Calculated properties

| Crystal | Symmetry | Method | Remark | Net moment [μB per atom] |
|---|---|---|---|---|
| NbO2Br | P21/m, #11 | r2SCAN+rVV10 | - | 0.0 |
| La4O5Te | P-3m1, #164 | HSE | - | 0.0 |
| double perovskite NaBa2ReO6 | - | r²SCAN | - | 0.0 |
| K4Mg4H3F9 | Pm-3n, #223 | r²SCAN | - | 0.0 |
| ZrPI | Pmmn, #59 | r2SCAN+D4 | - | 0.0 |
| PaPt5 | F-43m, #216 | r²SCAN | - | 0.0 |
| Li2CrO3 | Immm, #71 | HSE | - | 0.3 |
| Ba3CaTi4O12 | Cm | r²SCAN | - | 0.0 |
| CsNb2HO5 | I41md | r²SCAN | - | 0.0 |
| MgHgSe2 | P-4m2 | r2SCAN+rVV10 | - | 0.0 |
| LiAlF4 | F-43m | r²SCAN | - | 0.0 |
| ordered Ba0.75Sr0.25Sn0.75Si0.25 | Pmm2, #25 | GGA-PBEsol | - | 0.0 |
| Ag2Mo3O9(SeO3) | P21/c, #14 | r²SCAN | - | 0.0 |
| CrBeP4 | P2/m, #10 | r²SCAN | - | 0.0 |
| ZrTeI | P-1, #2 | r2SCAN+rVV10 | the magnetic order is undecided | 0.0 |
| LaIrBeH2 | P63/mmc | r²SCAN | - | 0.0 |
| SrPtAs | P63/mmc, #194 | GGA-PBEsol | - | 0.0 |
| PbGe2S3 | Cmc21 | vdW-DF3-opt2 | - | 0.0 |
| BaSrCdSb2 | Cmc21, #36 | r2SCAN+rVV10 | - | 0.0 |
| CsKSnF4 | Pnma | r²SCAN | - | 0.0 |
| PrPd2Hg6Bi | I4/mmm, #139 | r2SCAN+rVV10 | 4f moments left out | 0.0 |
| NaAu2P | I41/amd, #141 | r2SCAN+rVV10 | - | 0.0 |
| Cs2NaAlSb2 | Ibam | r2SCAN+rVV10 | - | 0.0 |
| MnIrS4 | P21/c | r²SCAN | - | 0.0 |